| formula | space group | case | method | result |
|---|---|---|---|---|
| ordered Ta0.5Nb0.5Fe2In | R-3m | +2.4% isotropic strain within the (0001) plane | DFT-PBE | strain energy 17.86 meV/atom; avg. in-plane stress (+ = tension) 8.332 GPa |
| Cd1 Mg3 S3 Se3 Zn2 | P31m | +2.4% strain along [0001], no Poisson relaxation | PET-OMAD-S (machine-learned potential) | strain energy 3.550 meV/atom; longitudinal stress in uniaxial tension (+) or compression (−) 2.048 GPa |
| C4 Hf1 Mo1 Ta2 | R3m | -3% [1-100] uniaxial strain | MACE-MPA-0 (machine-learned potential) | strain energy 15.51 meV/atom; longitudinal stress in uniaxial tension (+) or compression (−) -14.73 GPa |
| ferruccite (NaBF4) | Cmcm | +2.4% shear strain between [010] and [001] | DFT (LDA) | strain energy 0.385 meV/atom; shear stress 0.478 GPa |
| ordered Sn0.5Ge0.5Se | - | free-standing 2D crystal, +2% uniaxial strain along the shortest lattice vector | DFT (LDA) | strain energy 1.804 meV/atom; in-plane uniaxial stress (+ tensile, − compressive) 0.689 N/m |
| Zn3SiO5 | P4/nmm | -1% biaxial strain in the (001) plane | PET-OMAD-S (machine-learned potential) | strain energy 1.382 meV/atom; avg. in-plane stress (+ = tension) -2.135 GPa |
| rocksalt SnTe | - | +3% isotropic strain within the (001) plane | SevenNet-0 (machine-learned potential) | strain energy 20.20 meV/atom; avg. in-plane stress (+ = tension) 3.037 GPa |
| YBCO (YBa2Cu3O7) | - | +1% uniaxial strain along [100] | MACE-MPA-0 (machine-learned potential) | strain energy 0.634 meV/atom; longitudinal stress in uniaxial tension (+) or compression (−) 1.455 GPa |